First-principles data

* Y2InAl (No. 123): DFT (r2SCAN) interband imaginary permittivity ε″ at 0.5 eV 11, interband imaginary permittivity ε″ at 0.75 eV 14, interband imaginary permittivity ε″ at 1 eV 24, interband imaginary permittivity ε″ at 1.25 eV 41, interband imaginary permittivity ε″ at 1.5 eV 39, interband imaginary permittivity ε″ at 2 eV 27
* TaGe (No. 71): DFT (r2SCAN) interband imaginary permittivity ε″ at 3 eV 16, interband imaginary permittivity ε″ at 5 eV 9.4